First-principles data

- wurtzite AlN (P63mc), S on N's site next to Ti on Al's site, charge 0, spin 1, about C3v symmetry, nucleus: N with 3 Al at 1.84 to 1.86 Å and 1 Ti at 2.04 Å, 2.04 Å from the atom with the most spin, mean of 3 alike: r²SCAN on HSE06 geometries (remark: in a test radical the isotropic part was over 25% off the all-electron value) isotropic part of the nitrogen-14 hyperfine tensor -0.90 MHz, ¹⁴N anisotropic hyperfine constant b (A∥ = a + 2b) 0.86 MHz